DFT results

hydroxylated (101) face of α-cristobalite SiO₂ with 4.9 OH nm⁻² present as single silanols, band of the O-H stretch of hydrogen-bonded OH bonded to Si (the 3rd highest in wavenumber of 3 such; one mode per cell) at the reacting site after the step O-H* + Si(nPr)(OMe)3 → O-Si(OMe)3* + C3H8, slab model with a cell area of 1.6 nm² by r2SCAN+rVV10 (remark: not checked against measurements; the product may have lower forms) → infrared band strength per cell for out-of-plane polarisation 260 km/mol